| compound | space group | case | functional | remark | result |
|---|---|---|---|---|---|
| gaseous nitrous oxide (N2O) | - | N atom (bonded to N), free molecule | RPBE ΔSCF on r2SCAN+rVV10 geometries | - | nitrogen 1s ionisation energy referred to the vacuum level and calibrated against one measured line 408.27 eV; N 1s BE shift from N with 3 bonded H neighbors in NH3 vapor 2.75 eV |
| Mo3Si | Pm-3n | random distribution of silicon vacancies, concentration 25% on the silicon sublattice, 6.2 per 100 sites overall | DFT (PBEsol) | - | typical nearest-neighbour Si–Si separation 4.13 angstrom; typical dNN(Si→Mo) 2.68 angstrom; typical nearest-neighbour Mo–Mo separation 2.39 angstrom |
| Cd-doped monoclinic ZrO2 (P21/c) with Cd on 6.25% of cation sites and charge-compensating vacancies on 3.12% of O sites | - | 0 GPa, Zr30Cd2O62 quasirandom supercell, single configuration | DFT (r2SCAN) | not checked against measurements | total energy relative to the ferroelectric orthorhombic phase (Pca21) -41.2 meV per formula unit |
| amorphous InGaZnO4 | - | Zn atom (with a share of the trapped electrons; neighbours O at 1.91, 2.04 and 2.12 Å; nearest metal In at 2.48 Å; 2.24 Å from the defect) at interstitial H (charge -1; as a hydroxyl; nearest metals Zn at 2.2 Å, Zn at 2.4 Å, In at 2.8 Å, Ga at 2.9 Å and Zn at 3.1 Å) | r2SCAN ΔSCF | not checked against measurements; a learned potential made the glass; metals trap two of the electrons, and in HSE06 such forms are almost never as stable as charge +1; includes a lasting rearrangement of the glass; without the cell's charged background, about 0.2 eV higher per unit of positive charge | Zn 2p XPS binding energy shift vs. the mean over Zn atoms in the defect-free film 0.00 eV |
| gas-phase dissociative electron attachment e⁻ + ZrCl3(NEtMe) → ZrCl3 + NEtMe⁻ | - | - | r2SCAN-D4//ωB97X-D3(BJ) | not checked against measurements | thermochemical threshold Eth(0 K) 3.20 eV |
| bare wurtzite ZnO(10-10) | - | O atom (in ClMoO2; bonded to Mo, and to Zn of the surface) of the adsorbed product of the step MoO2Cl2 → MoO2Cl* + Cl*, coverage 0.75 per nm² | PBEsol ΔSCF on r2SCAN+rVV10 geometries | not checked against measurements; the product may have lower forms; less sure, as electrons probably drifted into a level that the hole pulls down | O 1s XPS chemical shift referenced to the O atom bonded to Mo in the free MoO2Cl2 molecule -2.30 eV |
| non-crystalline SiO2 with 4.1 surface OH groups per square nanometer | - | reaction Mo(cht)(CO)3 → Mo(cht)(CO)2* + CO (Mo(cht)(CO)3 = tricarbonyl(cycloheptatriene)molybdenum) at a full inhibitor layer of acetic acid (bound by AcOH + OH* → C2H3O2* + H2O; 3.4 per nm²), 1.45 nm² of surface per supercell | HSE06-D3(BJ)//r2SCAN+rVV10 | not checked against measurements; a spectator ligand has slipped on or left its metal; one patch of a glass that a learned potential made; the separated products may be too high; the slab has a lower form | net reaction energy with reactants and products at infinite separation 1.73 eV |
| (100) LiF surface | - | reaction Li* + F* + Ga(NMe2)3(g) → Li vacancy + Li(NMe2)(g) + GaF(NMe2)2(g) at a top Li atom (originally bonded to 5 F), periodic surface cell, 1.18 nm² in area | r2SCAN+rVV10 | this method missed its lab check on which materials etch | overall ΔE per removed atom 5.16 eV |